DFT results

Calculations on trichloro(cyclopentadienyl)hafnium adsorbed on methyl-terminated amorphous SiO₂ with residual OH (2.8 Si-CH₃ and 1.4 OH per nm²), a model of SiOCH (surface cell area 1.45 nm², p = 10 Pa) with transition-state theory on ωB97M-V//r2SCAN+rVV10 (remark: not checked against measurements; one patch of a glass that a learned potential made; the slab may have a lower form) yield a log10 of the equilibrium fractional coverage by the intact molecule, ignoring reactions (250 °C) of -7.1.